Simulation summary

HfAl2CaO6 (P4/mmm, no. 123) by r2SCAN -> m_e* 0.60 m_e
MgGeN2 (P21/c), +1% biaxial strain in the (010) plane by PBE -> m_e* 0.23 m_e
Al2Ga2P3As (Amm2, no. 38), [001], [010] shear strain component = +1.8% by PBEsol (remark: doubtful: the result may have an error that comes from the set-up or the analysis) -> m_e* 0.41 m_e
GaBP2 (R3m) by WC (remark: doubtful: the gap is so narrow that the bands may be inverted) -> m_e* 0.31 m_e
GaAlN2 (P3m1) by PBE -> m_e* 0.23 m_e
Na2H6SnSe6, 2D form by PBE+D3(BJ) -> m_e* 0.68 m_e
Sn3GeO8 (Cmmm, no. 65), under uniaxial strain of -3% in the [001] direction by PBE -> m_e* 0.19 m_e
ScInO3 (R3c, no. 161) by PBEsol -> m_e* 0.39 m_e
SnTi2Ca3O9 (Amm2, no. 38) by PBE -> m_e* 1.41 m_e
columbite titania, biaxially strained by +3% in the (010) plane, cell otherwise fixed by vdW-DF-cx (remark: doubtful) -> m_e* 1.92 m_e; vs lab value: unstrained TiO2 (anatase, I41/amd): electron mass 1 m_e (single crystal)
InGaAl2Se6 (Cm) by PBE -> m_e* 0.17 m_e
CdMgSSe (P3m1, no. 156), under uniaxial strain of +3.6% in the [11-20] direction by PBEsol+D3(BJ) -> m_e* 0.16 m_e